YAlGeO5 [Pbam], Sb substituting for Ge, 1 in 4; DFT (r2SCAN); total spin moment m$_{s}$ of the cell: 1 μ_B; highest spin moment of any atom: 0.136 μ_B
SrZnO2 [P3121], N substituting for O, 1 in 18; r²SCAN+D3(BJ)-ATM; total spin moment m$_{s}$ of the cell: 1 μ_B; highest spin moment of any atom: 0.647 μ_B